DFT results

- rocksalt calcium monoselenide: revPBE+D3 energy of formation -2.13 eV/atom; vs lab value: formation enthalpy = -368.2 kJ/mol (single crystal, 298 K)
- rocksalt cerium(III) nitride: DFT-PBE energy of formation -1.46 eV/atom; vs lab value: formation enthalpy = -1.7 eV/atom (298 K)